Computed values

Compound, System, Functional, Remark, Reaction energy (from the separated reactants to the adsorbed products) [eV], Reaction energy (from the separated reactants to the separated products) [eV], "Reaction energy (from the separated reactants to the separated products, with the surface annealed) [eV]", Desorption energy of the gaseous product [eV]
methylated amorphous SiO2 with 2.8 Si-CH3/nm² and 1.4 OH/nm² (model of SiOCH), "reaction OH* + Si(OH)(OtBu)3 → C12H27O4Si* + H2O (Si(OH)(OtBu)3 = tris(tert-butoxy)(hydroxy)silane), 1.45 nm² cell", rev-vdW-DF2//r2SCAN+rVV10, not checked against measurements; one patch of a glass that a learned potential made; the slab may have a lower form, -0.76, -0.49, -0.62, 0.27